Relaxed structures from a DFT study of interstitial Cu inside the layer in free-standing monolayer 2H-MoSe2

They can include metastable forms and reference structures, such as a clean host or a free molecule. Learned potentials proposed many of the starting structures, and made any amorphous part.

A slab (CuMo36Se72, charge -1, net moment 2 μB), relaxed in r2SCAN+rVV10:
109
Lattice="19.822 0 0 -9.911 17.1663 0 0 0 19" pbc="T T F"
Se 0.226 2.038 7.692
Se 16.294 2.036 7.693
Se 8.26 15.953 7.693
Se -1.651 4.963 7.777
Se -8.09 16.115 7.777
Se 4.789 16.116 7.778
Se 3.383 1.907 7.919
Se 13.137 1.908 7.919
Se 1.692 4.836 7.919
Se 14.828 4.836 7.919
Se -3.317 7.695 7.941
Se 0.015 7.695 7.941
Se -6.556 13.307 7.941
Se 3.255 13.306 7.941
Se 6.569 13.284 7.919
Se 9.951 13.284 7.919
Se -4.89 16.192 7.941
Se 1.589 16.192 7.941
Se 6.632 1.91 7.973
Se 9.889 1.91 7.973
Se 4.976 4.78 7.977
Se 8.26 4.773 7.995
Se 11.545 4.78 7.977
Se 3.318 7.649 7.973
Se 6.613 7.627 7.995
Se 9.908 7.627 7.995
Se 13.202 7.649 7.973
Se -4.947 10.495 7.967
Se -1.651 10.512 7.962
Se 1.646 10.495 7.967
Se 4.947 10.469 7.973
Se 8.26 10.468 7.977
Se 11.574 10.469 7.973
Se -3.284 13.341 7.961
Se -0.017 13.341 7.962
Se -1.651 16.204 7.967
Cu 18.172 0.954 8.191
Mo -1.651 3.117 9.407
Mo -9.688 17.039 9.406
Mo 6.388 17.039 9.406
Mo 1.705 2.891 9.528
Mo 14.815 2.891 9.528
Mo 8.26 14.245 9.528
Mo 4.975 2.858 9.617
Mo 8.26 2.861 9.645
Mo 11.545 2.858 9.617
Mo 3.311 5.74 9.617
Mo 6.61 5.723 9.65
Mo 13.21 5.74 9.617
Mo -3.285 5.765 9.553
Mo -0.017 5.765 9.553
Mo -4.959 8.6 9.625
Mo -1.651 8.609 9.609
Mo 1.658 8.6 9.625
Mo 4.957 8.583 9.645
Mo 8.26 8.581 9.65
Mo 11.564 8.583 9.645
Mo -6.594 11.431 9.625
Mo -3.298 11.447 9.629
Mo -0.003 11.447 9.629
Mo 3.293 11.432 9.625
Mo 6.596 11.43 9.617
Mo 9.925 11.43 9.617
Mo -8.212 14.299 9.553
Mo -4.931 14.292 9.609
Mo -1.651 14.3 9.629
Mo 1.631 14.292 9.609
Mo 4.911 14.299 9.553
Mo -6.578 17.129 9.553
Mo 3.276 17.13 9.553
Mo -3.285 17.162 9.625
Mo -0.016 17.162 9.625
Mo 9.911 5.723 9.65
Se -0.053 1.876 11.002
Se 16.573 1.876 11.002
Se 8.261 16.275 11.002
Se 3.279 1.89 11.22
Se 13.241 1.89 11.22
Se -1.651 4.803 11.225
Se 1.625 4.755 11.22
Se 14.895 4.755 11.22
Se 6.606 13.382 11.22
Se 9.914 13.382 11.22
Se -8.228 16.195 11.224
Se 4.927 16.195 11.224
Se 6.603 1.9 11.291
Se 9.918 1.9 11.291
Se 4.941 4.76 11.285
Se 8.26 4.765 11.308
Se 11.579 4.76 11.285
Se -3.299 7.629 11.255
Se -0.003 7.629 11.255
Se 3.296 7.628 11.291
Se 6.606 7.631 11.308
Se 9.915 7.631 11.308
Se 13.225 7.628 11.291
Se -4.949 10.494 11.29
Se -1.651 10.492 11.286
Se 1.648 10.494 11.29
Se 4.953 10.499 11.291
Se 8.26 10.508 11.285
Se 11.568 10.499 11.291
Se -6.604 13.355 11.255
Se -3.302 13.351 11.286
Se 0 13.351 11.286
Se 3.303 13.355 11.255
Se -4.956 16.209 11.255
Se -1.651 16.206 11.29
Se 1.655 16.209 11.255

A slab (CuMo36Se72, charge -1), relaxed in r2SCAN+rVV10:
109
Lattice="19.822 0 0 -9.911 17.1663 0 0 0 19" pbc="T T F"
Se 0.23 2.043 7.679
Se 16.271 1.996 7.706
Se 8.212 15.952 7.705
Se -1.652 4.96 7.772
Se -8.092 16.115 7.77
Se 4.801 16.123 7.815
Se 3.379 1.911 7.926
Se 13.129 1.91 7.929
Se 1.694 4.831 7.926
Se 14.834 4.839 7.924
Se -3.312 7.699 7.943
Se -6.55 13.308 7.943
Se 6.568 13.275 7.93
Se 9.956 13.287 7.925
Se 6.628 1.911 7.984
Se 9.885 1.911 7.988
Se 4.975 4.779 7.992
Se 8.258 4.773 8.007
Se 11.544 4.781 7.984
Se 3.318 7.645 7.985
Se 6.611 7.625 8.007
Se 9.907 7.627 8.005
Se 0.017 7.687 7.952
Se 13.207 7.65 7.979
Se -4.94 10.498 7.971
Se -1.644 10.514 7.971
Se 1.65 10.493 7.982
Se 4.947 10.464 7.988
Se 8.262 10.467 7.985
Se 11.578 10.472 7.979
Se -3.278 13.345 7.971
Se -0.01 13.344 7.978
Se 3.263 13.309 7.962
Se -4.896 16.196 7.951
Se -1.65 16.208 7.981
Se 1.595 16.197 7.961
Cu 18.198 0.966 8.197
Mo -1.725 3.125 9.412
Mo -9.714 16.97 9.412
Mo 6.422 17.062 9.414
Mo 1.7 2.888 9.532
Mo 14.812 2.887 9.535
Mo 8.256 14.245 9.535
Mo 6.621 -0.001 9.636
Mo 9.895 0 9.641
Mo 4.969 2.854 9.63
Mo 11.541 2.865 9.629
Mo -0.018 5.746 9.558
Mo 3.306 5.736 9.631
Mo 13.211 5.74 9.621
Mo -3.268 5.773 9.557
Mo -4.952 8.605 9.629
Mo -1.651 8.609 9.616
Mo 1.659 8.594 9.637
Mo 11.568 8.585 9.65
Mo -6.585 11.434 9.629
Mo -3.294 11.449 9.637
Mo 0.001 11.446 9.642
Mo 3.297 11.429 9.641
Mo 6.601 11.422 9.63
Mo 9.926 11.432 9.621
Mo -8.196 14.31 9.556
Mo -4.931 14.291 9.616
Mo -1.648 14.304 9.642
Mo 1.636 14.295 9.627
Mo 4.924 14.299 9.574
Mo -6.594 17.136 9.557
Mo 3.282 17.14 9.573
Mo 8.255 2.862 9.659
Mo 6.61 5.723 9.664
Mo 9.911 5.721 9.66
Mo 4.956 8.577 9.659
Mo 8.259 8.583 9.66
Se -0.097 1.85 10.962
Se 16.542 1.88 11.034
Se 8.248 16.249 11.032
Se 3.264 1.889 11.229
Se 13.238 1.902 11.234
Se 1.618 4.741 11.229
Se -1.652 4.797 11.236
Se 14.899 4.765 11.222
Se 6.615 13.374 11.235
Se 9.925 13.381 11.222
Se -8.233 16.196 11.236
Se 4.942 16.204 11.229
Se 6.598 1.899 11.306
Se 9.915 1.905 11.304
Se 4.939 4.757 11.298
Se 8.261 4.767 11.321
Se 11.583 4.766 11.295
Se -3.296 7.632 11.262
Se -0.006 7.618 11.259
Se 3.293 7.624 11.307
Se 6.608 7.63 11.321
Se 9.918 7.633 11.314
Se 13.23 7.63 11.293
Se -4.945 10.496 11.296
Se -1.649 10.49 11.295
Se 1.649 10.489 11.303
Se 4.956 10.494 11.305
Se 8.268 10.508 11.295
Se 11.572 10.502 11.293
Se -6.6 13.355 11.262
Se -3.301 13.353 11.295
Se 0.003 13.352 11.3
Se 3.31 13.355 11.271
Se -4.967 16.211 11.259
Se -1.654 16.209 11.303
Se 1.659 16.215 11.271

A slab (CuMo36Se72, charge -1), relaxed in HSE06:
109
Lattice="19.6876 0 0 -9.8438 17.05 0 0 0 19" pbc="T T F"
Cu 18.057 0.953 7.739
Se 0.268 2.049 7.7
Se 16.142 2.034 7.691
Se 8.192 15.804 7.69
Se -1.645 4.925 7.764
Se -8.041 16.004 7.763
Se 4.763 16.011 7.777
Se 3.374 1.894 7.925
Se 13.035 1.906 7.921
Se 1.687 4.815 7.925
Se 14.71 4.812 7.915
Se -3.298 7.644 7.938
Se 0.014 7.647 7.938
Se -6.513 13.213 7.938
Se 3.236 13.215 7.94
Se 6.527 13.178 7.921
Se 9.882 13.175 7.915
Se -4.854 16.08 7.937
Se 1.578 16.086 7.94
Se 6.588 1.898 7.984
Se 9.817 1.899 7.982
Se 4.941 4.747 7.993
Se 8.199 4.741 8.012
Se 11.456 4.75 7.989
Se 3.298 7.598 7.984
Se 6.565 7.572 8.012
Se 9.835 7.572 8.009
Se 13.105 7.598 7.98
Se -4.916 10.422 7.968
Se -1.639 10.443 7.961
Se 1.637 10.424 7.971
Se 4.913 10.393 7.982
Se 8.201 10.388 7.989
Se 11.492 10.392 7.979
Se -3.26 13.25 7.961
Se -0.014 13.252 7.963
Se -1.638 16.096 7.971
Mo -1.624 3.065 9.367
Mo 6.388 16.949 9.365
Mo -9.641 16.952 9.366
Mo 1.706 2.879 9.528
Mo 14.706 2.884 9.521
Mo -3.276 5.72 9.535
Mo -0.03 5.731 9.538
Mo 8.21 14.136 9.521
Mo -8.168 14.195 9.535
Mo 4.887 14.197 9.539
Mo -6.536 16.999 9.538
Mo 3.254 17.026 9.539
Mo 4.945 2.836 9.623
Mo 11.462 2.839 9.62
Mo 3.288 5.706 9.623
Mo 13.115 5.703 9.617
Mo -4.928 8.54 9.619
Mo 1.643 8.542 9.623
Mo 11.482 8.523 9.648
Mo -1.64 8.552 9.599
Mo 6.55 11.349 9.62
Mo 9.856 11.348 9.617
Mo -6.552 11.354 9.619
Mo -3.276 11.369 9.621
Mo -0.003 11.371 9.623
Mo 3.272 11.357 9.623
Mo -4.898 14.195 9.599
Mo -1.638 14.203 9.623
Mo 1.625 14.199 9.601
Mo -3.265 17.043 9.623
Mo -0.013 17.047 9.623
Mo 8.204 2.839 9.652
Mo 6.561 5.683 9.661
Mo 9.838 5.684 9.659
Mo 4.92 8.526 9.652
Mo 8.202 8.52 9.659
Se -0.059 1.86 10.971
Se 16.473 1.864 10.967
Se 8.21 16.175 10.966
Se 3.257 1.864 11.21
Se 13.155 1.878 11.208
Se -1.646 4.743 11.177
Se 1.603 4.729 11.21
Se 14.794 4.727 11.209
Se -3.275 7.569 11.235
Se -0.012 7.573 11.24
Se -6.567 13.271 11.235
Se 3.288 13.274 11.24
Se 6.564 13.295 11.208
Se 9.85 13.29 11.208
Se -8.2 16.094 11.177
Se -4.932 16.094 11.24
Se 1.655 16.102 11.24
Se 4.923 16.104 11.169
Se 6.557 1.88 11.288
Se 9.851 1.883 11.288
Se 4.901 4.724 11.286
Se 8.201 4.73 11.31
Se 11.499 4.727 11.283
Se 3.266 7.58 11.288
Se 6.556 7.579 11.31
Se 9.847 7.579 11.309
Se 13.136 7.578 11.284
Se -4.916 10.423 11.276
Se -1.641 10.42 11.271
Se 1.634 10.425 11.279
Se 4.916 10.431 11.288
Se 8.203 10.436 11.283
Se 11.491 10.429 11.284
Se -3.281 13.26 11.271
Se 0.004 13.263 11.272
Se -1.639 16.094 11.279

A slab (CuMo36Se72, charge -2, net moment 1 μB), relaxed in r2SCAN+rVV10:
109
Lattice="19.822 0 0 -9.911 17.1663 0 0 0 19" pbc="T T F"
Se 0.204 2.026 7.702
Se 16.312 2.008 7.712
Se 8.244 15.982 7.712
Se -1.647 4.977 7.753
Se -8.075 16.111 7.754
Se 4.781 16.111 7.772
Se 3.374 1.903 7.918
Se 13.146 1.906 7.916
Se 1.684 4.83 7.918
Se 14.844 4.832 7.916
Se -3.31 7.699 7.936
Se 0.016 7.698 7.937
Se -6.55 13.31 7.936
Se 3.258 13.307 7.942
Se 6.572 13.291 7.917
Se 9.956 13.299 7.916
Se -4.888 16.191 7.937
Se 1.591 16.194 7.942
Se 6.63 1.909 7.968
Se 9.891 1.91 7.969
Se 4.971 4.777 7.972
Se 8.261 4.773 7.988
Se 11.554 4.779 7.969
Se 3.316 7.647 7.968
Se 6.613 7.628 7.988
Se 9.912 7.629 7.988
Se 13.212 7.649 7.967
Se -4.939 10.499 7.958
Se -1.646 10.516 7.956
Se 1.647 10.496 7.962
Se 4.948 10.471 7.969
Se 8.264 10.476 7.969
Se 11.579 10.477 7.967
Se -3.278 13.343 7.956
Se -0.014 13.343 7.959
Se -1.649 16.205 7.962
Cu 18.184 0.961 8.346
Mo -1.676 3.171 9.419
Mo -9.655 16.988 9.42
Mo 6.362 17.023 9.418
Mo 1.698 2.887 9.526
Mo 14.825 2.883 9.525
Mo -3.259 5.772 9.55
Mo -8.193 14.318 9.55
Mo 8.258 14.257 9.526
Mo 4.973 2.855 9.612
Mo 8.26 2.862 9.638
Mo 11.548 2.861 9.61
Mo 3.308 5.739 9.612
Mo 6.609 5.722 9.642
Mo 9.916 5.721 9.64
Mo 13.218 5.739 9.608
Mo -0.029 5.769 9.55
Mo -4.952 8.61 9.617
Mo -1.648 8.617 9.604
Mo 1.658 8.603 9.62
Mo 4.957 8.582 9.638
Mo 8.261 8.587 9.64
Mo 11.57 8.586 9.634
Mo -6.582 11.433 9.617
Mo -3.293 11.449 9.623
Mo 0 11.448 9.625
Mo 3.292 11.429 9.621
Mo 6.601 11.43 9.61
Mo 9.927 11.437 9.608
Mo -4.923 14.291 9.604
Mo -1.648 14.303 9.625
Mo 1.63 14.292 9.608
Mo 4.909 14.304 9.555
Mo -6.581 17.117 9.55
Mo 3.28 17.126 9.555
Mo -3.282 17.161 9.62
Mo -0.019 17.163 9.621
Se -0.075 1.863 10.98
Se 16.569 1.875 11.01
Se 8.257 16.27 11.011
Se 3.274 1.887 11.215
Se 13.244 1.893 11.216
Se -1.647 4.824 11.248
Se 1.619 4.752 11.214
Se 14.904 4.759 11.211
Se -3.295 7.637 11.248
Se -0.002 7.634 11.249
Se -6.596 13.354 11.249
Se 6.61 13.382 11.216
Se 9.922 13.388 11.211
Se -8.208 16.188 11.248
Se -4.952 16.208 11.249
Se 4.914 16.188 11.241
Se 6.602 1.9 11.285
Se 9.92 1.903 11.284
Se 4.939 4.758 11.277
Se 8.263 4.767 11.298
Se 11.587 4.762 11.276
Se 3.295 7.627 11.285
Se 6.608 7.632 11.297
Se 9.919 7.633 11.294
Se 13.231 7.629 11.278
Se -4.943 10.497 11.285
Se -1.648 10.496 11.282
Se 1.649 10.494 11.286
Se 4.957 10.499 11.284
Se 8.266 10.513 11.276
Se 11.572 10.504 11.279
Se -3.296 13.351 11.282
Se 0.002 13.352 11.283
Se 3.303 13.352 11.251
Se -1.65 16.207 11.286
Se 1.653 16.211 11.251

A slab (CuMo36Se72, charge -2, net moment 1 μB), relaxed in r2SCAN+rVV10:
109
Lattice="19.822 0 0 -9.911 17.1663 0 0 0 19" pbc="T T F"
Se 9.889 1.902 7.641
Se 13.205 1.901 7.614
Se 11.548 4.773 7.625
Se 14.869 4.774 7.614
Se 9.901 7.64 7.644
Se 13.205 7.645 7.624
Se -3.301 7.651 7.622
Se -4.954 10.512 7.634
Se -1.642 10.496 7.632
Se 1.66 10.482 7.646
Se 0.001 13.341 7.634
Se 3.298 13.33 7.634
Se 8.154 16.134 7.567
Se 1.632 16.195 7.621
Se 4.902 16.179 7.612
Se 6.576 1.889 7.724
Se 16.532 1.887 7.666
Se 4.937 4.744 7.73
Se -1.638 4.81 7.656
Se 1.671 4.79 7.723
Se 8.236 4.761 7.666
Se 0.016 7.635 7.664
Se 3.314 7.62 7.692
Se 6.605 7.627 7.671
Se 4.962 10.485 7.659
Se 8.269 10.509 7.671
Se 11.555 10.521 7.668
Se 6.615 13.339 7.682
Se -6.613 13.402 7.745
Se -3.3 13.355 7.673
Se 9.954 13.404 7.746
Se -4.93 16.193 7.724
Se -1.653 16.202 7.664
Se 0.042 2.011 7.769
Se 3.26 1.856 7.927
Se -8.306 16.316 8.027
Mo 19.381 0.079 9.311
Mo -1.674 2.948 9.331
Mo 8.27 2.855 9.327
Mo 11.558 2.858 9.275
Mo 14.845 2.866 9.269
Mo 6.614 5.733 9.341
Mo 9.907 5.727 9.296
Mo 13.214 5.726 9.27
Mo -3.323 5.756 9.282
Mo -4.955 8.595 9.277
Mo -1.652 8.602 9.292
Mo 1.655 8.603 9.324
Mo 4.965 8.598 9.33
Mo 8.263 8.59 9.316
Mo 11.56 8.588 9.296
Mo -6.583 11.429 9.323
Mo -3.285 11.43 9.301
Mo 0.008 11.441 9.296
Mo 3.302 11.439 9.306
Mo 6.599 11.433 9.326
Mo 9.905 11.451 9.347
Mo -1.621 14.288 9.315
Mo 1.651 14.292 9.288
Mo 4.919 14.295 9.3
Mo 6.535 17.071 9.291
Mo 0.014 17.152 9.296
Mo 3.272 17.151 9.274
Mo 4.99 2.879 9.421
Mo 0.007 5.767 9.353
Mo 3.297 5.752 9.387
Mo -4.888 14.296 9.391
Mo 8.234 14.316 9.359
Mo -3.258 17.116 9.375
Mo 1.639 3.052 9.517
Mo -8.232 14.263 9.474
Mo -6.357 17.053 9.564
Cu 1.503 0.774 10.695
Se 13.207 1.905 10.924
Se 16.464 1.886 10.919
Se 11.571 4.767 10.93
Se 14.854 4.769 10.926
Se -3.317 7.65 10.939
Se 13.22 7.625 10.932
Se 1.655 16.199 10.947
Se 6.675 1.894 11.025
Se 9.94 1.9 10.953
Se -1.708 4.847 10.98
Se 4.987 4.816 11.037
Se 8.281 4.771 10.974
Se 6.622 7.647 10.984
Se 9.921 7.628 10.957
Se -0.017 7.683 10.979
Se 3.312 7.683 11.002
Se -4.932 10.467 10.96
Se -1.639 10.488 10.956
Se 1.651 10.506 10.969
Se 4.948 10.501 10.982
Se 8.253 10.484 10.987
Se 11.572 10.475 10.973
Se -6.529 13.261 11.034
Se -3.233 13.299 10.993
Se 0.026 13.336 10.961
Se 3.288 13.344 10.959
Se 6.565 13.341 10.976
Se 9.874 13.333 11.039
Se -1.574 16.183 10.988
Se 4.886 16.195 10.959
Se 1.64 4.931 11.12
Se 8.115 16.18 11.077
Se 3.421 2.001 11.184
Se -0.189 2.14 11.189
Se -4.741 16.112 11.162
Se -7.925 15.896 11.433

A slab (CuMo36Se72, charge -2, net moment 3 μB), relaxed in r2SCAN+rVV10:
109
Lattice="19.822 0 0 -9.911 17.1663 0 0 0 19" pbc="T T F"
Se 9.891 1.904 7.615
Se 13.202 1.903 7.592
Se 16.526 1.899 7.634
Se -1.637 4.792 7.642
Se 8.234 4.764 7.639
Se 11.546 4.775 7.596
Se 14.865 4.776 7.591
Se -3.299 7.645 7.599
Se 0.015 7.628 7.645
Se 6.599 7.628 7.645
Se 9.898 7.641 7.618
Se 13.204 7.645 7.599
Se -4.953 10.507 7.611
Se -1.64 10.493 7.612
Se 1.661 10.482 7.623
Se 4.958 10.486 7.633
Se 8.265 10.509 7.644
Se 11.555 10.523 7.641
Se 0.004 13.342 7.614
Se 3.302 13.335 7.614
Se -1.651 16.203 7.644
Se 1.639 16.2 7.6
Se 4.92 16.193 7.603
Se 8.167 16.157 7.571
Se 6.575 1.89 7.698
Se 4.93 4.747 7.704
Se 1.665 4.783 7.698
Se 3.308 7.618 7.669
Se 6.611 13.341 7.653
Se -6.612 13.396 7.723
Se -3.298 13.353 7.652
Se 9.947 13.404 7.723
Se -4.926 16.193 7.699
Se 0.039 1.963 7.782
Se 3.26 1.846 7.907
Se -8.273 16.284 7.961
Mo 14.841 2.869 9.249
Mo 13.207 5.727 9.245
Mo 8.271 2.858 9.3
Mo 11.557 2.865 9.251
Mo 18.12 2.923 9.314
Mo 6.608 5.733 9.314
Mo 9.908 5.726 9.268
Mo 16.501 5.749 9.26
Mo 0.007 5.756 9.335
Mo -4.955 8.59 9.254
Mo -1.652 8.597 9.271
Mo 1.654 8.603 9.302
Mo 4.958 8.601 9.304
Mo 8.259 8.591 9.288
Mo 11.558 8.591 9.269
Mo -6.583 11.423 9.298
Mo -3.286 11.425 9.279
Mo 0.012 11.44 9.274
Mo 3.302 11.44 9.283
Mo 6.596 11.433 9.3
Mo 9.903 11.449 9.32
Mo -1.62 14.289 9.293
Mo 1.654 14.298 9.267
Mo 4.928 14.299 9.279
Mo 8.22 14.317 9.335
Mo 6.546 17.118 9.279
Mo 0.017 17.157 9.274
Mo 3.28 17.157 9.254
Mo 9.581 17.162 9.317
Mo 4.996 2.883 9.394
Mo 3.287 5.748 9.364
Mo -8.234 14.268 9.45
Mo -4.89 14.299 9.367
Mo -3.258 17.122 9.352
Mo 1.642 3.052 9.491
Mo -6.376 17.029 9.537
Cu 1.54 0.794 10.755
Se 9.938 1.905 10.929
Se 13.2 1.91 10.904
Se 16.449 1.903 10.917
Se 8.279 4.774 10.945
Se 11.567 4.77 10.908
Se 14.847 4.776 10.903
Se -3.317 7.644 10.917
Se 9.918 7.629 10.928
Se 13.215 7.626 10.907
Se -4.933 10.462 10.936
Se -1.638 10.486 10.933
Se 1.652 10.506 10.947
Se 11.569 10.476 10.947
Se 0.028 13.337 10.938
Se 3.29 13.347 10.935
Se 1.658 16.204 10.925
Se 4.897 16.204 10.934
Se 6.676 1.898 10.997
Se -1.709 4.834 10.956
Se 4.985 4.819 11.01
Se 6.617 7.647 10.956
Se -0.017 7.678 10.957
Se 3.308 7.68 10.978
Se 4.946 10.501 10.958
Se 8.25 10.483 10.959
Se -6.53 13.261 11.009
Se -3.233 13.298 10.968
Se 6.562 13.337 10.956
Se 9.866 13.33 11.012
Se -1.574 16.185 10.964
Se 8.122 16.179 11.045
Se 1.635 4.922 11.104
Se -4.747 16.113 11.137
Se 3.455 1.988 11.18
Se -0.205 2.107 11.171
Se -7.947 15.878 11.429

A slab (CuMo36Se72, net moment 1 μB), relaxed in r2SCAN+rVV10:
109
Lattice="19.822 0 0 -9.911 17.1663 0 0 0 19" pbc="T T F"
Cu 0 -0.001 7.201
Se 0.001 1.995 8.407
Se -8.184 16.169 8.407
Se 8.184 16.169 8.406
Se 3.328 1.92 8.452
Se 6.618 1.909 8.479
Se 9.912 1.907 8.484
Se 13.206 1.91 8.48
Se 16.496 1.922 8.452
Se -1.662 4.789 8.472
Se 1.662 4.789 8.471
Se 4.963 4.775 8.479
Se 8.262 4.769 8.484
Se 11.561 4.769 8.484
Se 14.86 4.776 8.48
Se -3.306 7.635 8.482
Se 0 7.635 8.48
Se 3.306 7.634 8.483
Se 6.607 7.629 8.484
Se 9.911 7.626 8.484
Se 13.214 7.629 8.483
Se -4.952 10.486 8.482
Se -1.651 10.491 8.484
Se 1.651 10.491 8.484
Se 4.951 10.486 8.483
Se 8.255 10.48 8.479
Se 11.565 10.48 8.479
Se -6.595 13.332 8.47
Se -3.299 13.349 8.479
Se 3.299 13.349 8.481
Se 6.595 13.332 8.471
Se 9.911 13.324 8.451
Se 0 13.351 8.484
Se -4.932 16.211 8.47
Se -1.646 16.212 8.482
Se 1.647 16.211 8.482
Se 4.933 16.211 8.472
Mo 0 0 10.069
Mo 3.32 0.018 10.113
Mo 6.614 0 10.136
Mo 9.912 0 10.142
Mo 13.209 0.001 10.137
Mo 16.503 0.019 10.114
Mo 1.676 2.866 10.114
Mo 4.962 2.864 10.13
Mo 8.262 2.862 10.141
Mo 11.561 2.862 10.141
Mo 14.862 2.865 10.131
Mo 18.147 2.866 10.114
Mo -3.308 5.728 10.137
Mo 0 5.723 10.13
Mo 3.308 5.727 10.137
Mo 6.61 5.723 10.141
Mo 9.911 5.721 10.142
Mo 13.212 5.724 10.141
Mo -4.957 8.583 10.142
Mo -1.652 8.584 10.141
Mo 1.652 8.583 10.141
Mo 4.956 8.582 10.142
Mo 8.259 8.579 10.141
Mo 11.562 8.58 10.14
Mo -6.605 11.438 10.136
Mo -3.304 11.444 10.14
Mo 0 11.444 10.142
Mo 3.303 11.444 10.141
Mo 6.604 11.437 10.137
Mo 9.91 11.437 10.13
Mo -4.955 14.304 10.129
Mo -1.651 14.305 10.14
Mo 1.652 14.305 10.141
Mo 4.955 14.305 10.13
Mo 8.267 14.282 10.114
Mo 11.555 14.281 10.113
Se 0.001 1.891 11.74
Se -8.273 16.22 11.74
Se 8.274 16.221 11.74
Se 3.305 1.907 11.779
Se 6.607 1.908 11.794
Se 9.912 1.908 11.799
Se 13.216 1.909 11.794
Se 16.518 1.908 11.781
Se -1.653 4.76 11.785
Se 1.653 4.76 11.784
Se 4.957 4.766 11.794
Se 8.26 4.768 11.799
Se 11.562 4.769 11.799
Se 14.865 4.767 11.795
Se -3.304 7.63 11.799
Se 0 7.625 11.795
Se 3.304 7.628 11.798
Se 6.608 7.628 11.799
Se 9.911 7.628 11.799
Se 13.213 7.629 11.799
Se -4.956 10.491 11.798
Se -1.653 10.491 11.798
Se 1.652 10.49 11.799
Se 4.955 10.49 11.799
Se 8.261 10.49 11.794
Se 11.56 10.49 11.793
Se 9.911 13.35 11.78
Se -6.615 13.354 11.784
Se -3.308 13.354 11.794
Se 0 13.352 11.798
Se 3.308 13.354 11.795
Se 6.616 13.354 11.784
Se -4.962 16.217 11.784
Se -1.652 16.212 11.798
Se 1.653 16.212 11.799
Se 4.963 16.218 11.784

A slab (CuMo36Se72, net moment 1 μB), relaxed in HSE06:
109
Lattice="19.6876 0 0 -9.8438 17.05 0 0 0 19" pbc="T T F"
Cu 0.002 0 7.144
Se 3.311 1.911 8.516
Se 6.577 1.896 8.547
Se 13.112 1.896 8.547
Se 16.378 1.911 8.516
Se 0 1.972 8.484
Se 4.931 4.746 8.547
Se 14.757 4.746 8.547
Se -1.652 4.758 8.535
Se 1.653 4.758 8.535
Se 0 7.585 8.548
Se 3.284 7.585 8.55
Se 4.917 10.414 8.55
Se 8.199 10.406 8.547
Se 11.49 10.406 8.547
Se -6.548 13.239 8.535
Se 6.55 13.24 8.535
Se 9.844 13.227 8.516
Se -3.274 13.257 8.548
Se 3.275 13.257 8.548
Se -8.135 16.063 8.484
Se -4.896 16.101 8.535
Se 1.633 16.1 8.55
Se 4.897 16.101 8.535
Se 8.136 16.064 8.483
Se 9.844 1.894 8.554
Se 8.207 4.738 8.555
Se 11.482 4.738 8.555
Se -3.283 7.585 8.55
Se 6.563 7.577 8.554
Se 9.844 7.574 8.555
Se 13.125 7.577 8.554
Se -4.916 10.414 8.55
Se -1.639 10.42 8.553
Se 1.639 10.42 8.553
Se 0 13.259 8.553
Se -1.633 16.1 8.55
Mo 0.001 0 10.127
Mo 3.305 0.022 10.169
Mo 6.571 -0.001 10.196
Mo 9.844 0 10.204
Mo 13.118 -0.001 10.196
Mo 16.384 0.022 10.169
Mo 4.929 2.845 10.189
Mo 8.207 2.843 10.204
Mo 11.482 2.843 10.204
Mo 14.759 2.845 10.189
Mo 1.672 2.85 10.169
Mo 18.017 2.85 10.169
Mo -3.284 5.69 10.196
Mo 0 5.683 10.187
Mo 3.285 5.69 10.196
Mo 6.566 5.685 10.204
Mo 9.844 5.683 10.207
Mo 13.123 5.685 10.204
Mo -4.922 8.525 10.204
Mo -1.641 8.526 10.202
Mo 1.641 8.526 10.202
Mo 4.922 8.525 10.204
Mo 8.203 8.521 10.203
Mo 11.485 8.521 10.204
Mo -6.557 11.36 10.196
Mo -3.28 11.365 10.202
Mo 0 11.366 10.204
Mo 3.281 11.365 10.202
Mo 6.558 11.36 10.196
Mo 9.844 11.358 10.188
Mo -4.921 14.208 10.188
Mo -1.639 14.208 10.202
Mo 1.64 14.208 10.202
Mo 4.922 14.208 10.187
Mo 8.211 14.177 10.169
Mo 11.477 14.177 10.169
Se 0.001 1.88 11.789
Se 3.284 1.895 11.83
Se 6.562 1.895 11.847
Se 13.127 1.894 11.847
Se 16.405 1.895 11.83
Se -1.641 4.727 11.835
Se 1.642 4.727 11.835
Se 4.922 4.734 11.847
Se 14.767 4.734 11.847
Se 0 7.571 11.847
Se 8.205 10.42 11.847
Se 11.484 10.42 11.847
Se -6.57 13.264 11.835
Se -3.286 13.264 11.847
Se 3.287 13.264 11.847
Se 6.571 13.264 11.834
Se 9.844 13.258 11.83
Se -8.215 16.109 11.789
Se -4.928 16.108 11.835
Se 4.929 16.108 11.834
Se 8.216 16.109 11.789
Se 9.844 1.894 11.855
Se 8.203 4.736 11.856
Se 11.485 4.736 11.856
Se -3.28 7.577 11.853
Se 3.281 7.577 11.853
Se 6.563 7.578 11.855
Se 9.844 7.578 11.856
Se 13.126 7.578 11.855
Se -4.921 10.42 11.853
Se -1.641 10.419 11.854
Se 1.641 10.419 11.853
Se 4.922 10.42 11.853
Se 0.001 13.261 11.853
Se -1.641 16.102 11.853
Se 1.642 16.102 11.853
